Relaxed structures from a DFT study of Cp adsorbed on Si-terminated Mo5Si3(110)

They can include metastable forms and reference structures, such as a clean host or a free molecule. Learned potentials proposed many of the starting structures, and made any amorphous part.

A slab (C5H5Mo30Si24), relaxed in rev-vdW-DF2 with the first 21 atoms held:
64
Lattice="10.0396 0 0 -0.743 10.012 0 0 0 22.5" pbc="T T F"
Si 9.141 0.834 6
Si 7.344 2.503 6
Si 5.547 4.172 6
Si 3.75 5.84 6
Si 1.953 7.509 6
Si 0.156 9.178 6
Mo 6.842 0.161 7.01
Mo 1.4 1.508 7.01
Mo 3.248 3.498 7.01
Mo 7.846 4.845 7.01
Mo -0.346 6.835 7.01
Mo 4.251 8.183 7.01
Si 4.121 0.834 7.129
Si 0.527 4.172 7.129
Si 6.973 7.509 7.129
Mo 8.93 2.409 8.058
Mo 5.758 2.597 8.058
Mo 5.335 5.746 8.058
Mo 2.164 5.935 8.058
Mo 1.741 9.083 8.058
Mo 8.61 9.272 8.058
Mo 5.012 0.018 9.412
Si 0.743 0.836 9.384
Si 7.478 0.849 9.395
Mo 3.237 1.648 9.415
Mo 1.411 3.356 9.435
Si 7.222 4.149 9.39
Si 3.892 4.158 9.379
Mo -0.351 4.992 9.439
Mo 7.851 6.689 9.425
Si 0.26 7.526 9.381
Si 3.63 7.509 9.368
Mo 6.099 8.336 9.424
Mo 5.352 5.778 10.724
Mo 2.146 5.91 10.728
Mo 1.768 9.091 10.714
Mo 8.949 2.44 10.815
Mo 5.74 2.576 10.785
Mo 8.582 9.254 10.79
Mo 1.498 1.523 11.697
Mo 3.247 3.498 11.733
Mo 7.869 4.931 11.721
Mo -0.341 6.824 11.737
Mo 4.245 8.173 11.717
Mo 6.802 0.131 11.774
Si 4.134 0.829 11.791
Si 6.971 7.529 11.829
Si 0.534 4.167 11.86
Si 5.561 4.246 12.75
Si 9.284 0.865 12.784
Si 7.333 2.628 12.807
Si 3.745 5.846 12.76
Si 1.965 7.506 12.758
Si 0.23 9.19 12.751
C 6.557 0.374 14.142
H 5.476 0.444 14.302
C 7.352 1.656 14.456
C 8.764 1.068 14.657
C 6.524 9.319 14.848
H 6.102 8.327 15.023
H 9.493 1.71 15.169
C 7.777 9.717 15.202
H 6.985 2.186 15.356
H 8.536 9.107 15.691

A slab (C5H5Mo30Si24), relaxed in rev-vdW-DF2 with the first 21 atoms held:
64
Lattice="10.0396 0 0 -0.743 10.012 0 0 0 22.5" pbc="T T F"
Si 9.141 0.834 6
Si 7.344 2.503 6
Si 5.547 4.172 6
Si 3.75 5.84 6
Si 1.953 7.509 6
Si 0.156 9.178 6
Mo 6.842 0.161 7.01
Mo 1.4 1.508 7.01
Mo 3.248 3.498 7.01
Mo 7.846 4.845 7.01
Mo -0.346 6.835 7.01
Mo 4.251 8.183 7.01
Si 4.121 0.834 7.129
Si 0.527 4.172 7.129
Si 6.973 7.509 7.129
Mo 8.93 2.409 8.058
Mo 5.758 2.597 8.058
Mo 5.335 5.746 8.058
Mo 2.164 5.935 8.058
Mo 1.741 9.083 8.058
Mo 8.61 9.272 8.058
Mo 5.006 0.018 9.433
Si 0.783 0.811 9.392
Si 7.474 0.831 9.379
Mo 3.242 1.656 9.433
Mo 1.409 3.355 9.401
Si 3.869 4.178 9.379
Si 7.222 4.174 9.375
Mo -0.355 4.996 9.418
Mo 7.86 6.69 9.418
Si 3.602 7.515 9.392
Mo 6.094 8.328 9.401
Si 0.271 7.5 9.486
Mo 8.939 2.432 10.716
Mo 5.743 2.58 10.717
Mo 5.358 5.758 10.715
Mo 2.121 5.939 10.778
Mo 1.762 9.105 10.811
Mo 8.617 9.23 10.778
Mo 6.848 0.155 11.734
Mo 1.442 1.648 11.716
Mo 3.242 3.503 11.734
Mo 4.389 8.235 11.716
Si 4.135 0.85 11.842
Si 0.548 4.172 11.773
Mo 7.843 4.842 11.759
Si 6.972 7.53 11.774
Mo 9.462 6.587 12.178
Si 9.171 0.916 12.725
Si 3.829 5.875 12.724
Si 7.338 2.495 12.759
Si 5.54 4.165 12.758
Si 2.172 7.569 12.767
Si 0.199 9.399 12.765
C 0.453 6.016 14.227
C 8.817 7.571 14.229
H 0.972 5.069 14.375
C 9.1 6.196 14.43
C 1.19 7.339 14.395
H 7.834 8.018 14.377
C 0.042 8.404 14.396
H 8.38 5.421 14.686
H 1.814 7.377 15.305
H 0.035 9.031 15.303

A slab (C5H5Mo30Si24), relaxed in rev-vdW-DF2 with the first 21 atoms held:
64
Lattice="10.0396 0 0 -0.743 10.012 0 0 0 22.5" pbc="T T F"
Si 9.141 0.834 6
Si 7.344 2.503 6
Si 5.547 4.172 6
Si 3.75 5.84 6
Si 1.953 7.509 6
Si 0.156 9.178 6
Mo 6.842 0.161 7.01
Mo 1.4 1.508 7.01
Mo 3.248 3.498 7.01
Mo 7.846 4.845 7.01
Mo -0.346 6.835 7.01
Mo 4.251 8.183 7.01
Si 4.121 0.834 7.129
Si 0.527 4.172 7.129
Si 6.973 7.509 7.129
Mo 8.93 2.409 8.058
Mo 5.758 2.597 8.058
Mo 5.335 5.746 8.058
Mo 2.164 5.935 8.058
Mo 1.741 9.083 8.058
Mo 8.61 9.272 8.058
Mo 4.999 0.012 9.428
Si 0.763 0.845 9.38
Si 7.456 0.863 9.382
Mo 3.236 1.649 9.428
Mo 1.416 3.364 9.43
Si 7.196 4.145 9.381
Si 3.903 4.162 9.382
Mo -0.358 4.989 9.42
Mo 7.853 6.687 9.42
Si 0.28 7.51 9.379
Si 3.637 7.498 9.38
Mo 6.102 8.335 9.43
Mo 8.965 2.415 10.742
Mo 5.339 5.782 10.742
Mo 2.149 5.92 10.737
Mo 1.757 9.1 10.73
Mo 8.596 9.256 10.736
Mo 5.731 2.568 10.842
Mo 6.839 0.091 11.709
Mo 1.416 1.516 11.731
Mo 3.179 3.489 11.709
Mo 7.885 4.888 11.687
Mo -0.355 6.825 11.733
Mo 4.259 8.199 11.732
Si 4.128 0.841 11.826
Si 0.515 4.183 11.847
Si 6.985 7.497 11.847
Si 9.135 0.789 12.77
Si 7.401 2.523 12.787
Si 5.562 4.228 12.788
Si 3.706 5.831 12.771
Si 1.952 7.519 12.76
Si 0.166 9.178 12.759
C 6.81 2.6 14.696
C 5.687 3.639 14.698
C 6.136 1.322 14.942
C 4.466 2.87 14.946
H 6.654 0.367 15.023
C 4.757 1.509 15.037
H 3.474 3.314 15.031
H 4.021 0.714 15.145
H 7.705 2.829 15.291
H 5.848 4.55 15.292

A slab (C5H5Mo30Si24), relaxed in rev-vdW-DF2 with the first 21 atoms held:
64
Lattice="10.0396 0 0 -0.743 10.012 0 0 0 22.5" pbc="T T F"
Si 9.141 0.834 6
Si 7.344 2.503 6
Si 5.547 4.172 6
Si 3.75 5.84 6
Si 1.953 7.509 6
Si 0.156 9.178 6
Mo 6.842 0.161 7.01
Mo 1.4 1.508 7.01
Mo 3.248 3.498 7.01
Mo 7.846 4.845 7.01
Mo -0.346 6.835 7.01
Mo 4.251 8.183 7.01
Si 4.121 0.834 7.129
Si 0.527 4.172 7.129
Si 6.973 7.509 7.129
Mo 8.93 2.409 8.058
Mo 5.758 2.597 8.058
Mo 5.335 5.746 8.058
Mo 2.164 5.935 8.058
Mo 1.741 9.083 8.058
Mo 8.61 9.272 8.058
Mo 4.995 0.007 9.424
Si 0.794 0.817 9.381
Si 7.464 0.834 9.368
Mo 3.243 1.654 9.425
Mo 1.406 3.351 9.439
Si 3.872 4.194 9.39
Si 7.201 4.185 9.379
Mo -0.357 4.987 9.435
Mo 7.856 6.695 9.415
Si 0.312 7.508 9.384
Si 3.616 7.494 9.396
Mo 6.081 8.325 9.412
Mo 8.947 2.434 10.728
Mo 5.742 2.565 10.724
Mo 8.583 9.264 10.714
Mo 5.353 5.767 10.785
Mo 2.145 5.903 10.814
Mo 1.768 9.101 10.79
Mo 6.849 0.17 11.717
Mo 1.395 1.519 11.737
Mo 3.224 3.413 11.721
Mo 7.847 4.845 11.733
Mo -0.445 6.82 11.696
Si 4.122 0.815 11.829
Si 6.959 7.515 11.792
Mo 4.29 8.213 11.774
Si 0.52 4.176 11.86
Si 5.532 4.097 12.749
Si 9.129 0.838 12.758
Si 7.348 2.497 12.76
Si 3.762 5.715 12.807
Si 1.807 7.477 12.783
Si 0.081 9.165 12.752
C 4.531 7.973 14.143
H 5.612 7.908 14.303
C 3.741 6.687 14.455
C 2.327 7.269 14.656
C 3.816 9.036 14.851
H 4.977 0.017 15.027
H 1.6 6.622 15.165
C 2.565 8.632 15.204
H 4.11 6.158 15.355
H 1.802 9.237 15.694

A slab (C5H5Mo30Si24), relaxed in rev-vdW-DF2 with the first 21 atoms held:
64
Lattice="10.0396 0 0 -0.743 10.012 0 0 0 22.5" pbc="T T F"
Si 9.141 0.834 6
Si 7.344 2.503 6
Si 5.547 4.172 6
Si 3.75 5.84 6
Si 1.953 7.509 6
Si 0.156 9.178 6
Mo 6.842 0.161 7.01
Mo 1.4 1.508 7.01
Mo 3.248 3.498 7.01
Mo 7.846 4.845 7.01
Mo -0.346 6.835 7.01
Mo 4.251 8.183 7.01
Si 4.121 0.834 7.129
Si 0.527 4.172 7.129
Si 6.973 7.509 7.129
Mo 8.93 2.409 8.058
Mo 5.758 2.597 8.058
Mo 5.335 5.746 8.058
Mo 2.164 5.935 8.058
Mo 1.741 9.083 8.058
Mo 8.61 9.272 8.058
Mo 5.018 0.008 9.418
Si 0.78 0.834 9.363
Si 7.473 0.828 9.364
Si 3.861 4.155 9.39
Si 7.217 4.159 9.379
Mo -0.351 4.989 9.415
Mo 7.865 6.689 9.419
Si 0.297 7.514 9.378
Si 3.628 7.508 9.363
Mo 6.101 8.321 9.417
Mo 1.418 3.342 9.453
Mo 3.253 1.635 9.574
Mo 8.927 2.398 10.723
Mo 5.349 5.741 10.688
Mo 2.181 5.931 10.734
Mo 1.79 9.149 10.743
Mo 8.627 9.265 10.712
Mo 5.685 2.56 10.756
Mo 6.882 0.132 11.704
Mo 7.86 4.846 11.715
Mo -0.343 6.829 11.713
Mo 4.292 8.162 11.697
Mo 1.293 1.559 11.792
Si 0.478 4.218 11.799
Si 6.992 7.499 11.83
Mo 3.188 3.59 11.888
Si 4.315 0.69 12.011
Si 7.322 2.497 12.734
Si 5.591 4.201 12.73
Si 1.96 7.536 12.739
Si 9.1 0.794 12.803
Si 3.805 5.912 12.776
Si 0.153 9.153 12.754
C 2.579 2.107 13.585
H 1.486 1.778 13.748
C 3.665 1.092 13.861
H 3.296 0.101 14.18
C 2.923 3.309 14.291
H 2.195 4.07 14.572
C 4.569 1.762 14.811
C 4.145 3.04 15.042
H 5.462 1.301 15.231
H 4.617 3.761 15.71
